Computed values

LAK on r2SCAN geometries predicts that crystalline InGaZnO4 (R3m) at a substitutional Re doping level of 1.4×10²¹/cm³ (Ga-site fraction 11.1%) (crystalline, Ga and Zn in distinct layers, ordered neutral dopants, lattice constants fixed at pristine r2SCAN values, dopant site symmetry m, SOC neglected) (remark: not checked against measurements; another form is close in energy, and other methods may prefer it) has a band centre of the minority-spin Re d states in the conduction band above the VBM of 4.52 eV, a bottom of the minority-spin Re d level in the conduction band above the valence band edge of 4.10 eV, a top of the minority-spin Re d-derived conduction-band states, measured from the valence band maximum of 4.89 eV, an electron filling of the minority-spin rhenium d level within the conduction band of 0.0 % and a share on Re of the minority-spin Re d level in the conduction band of 65 %.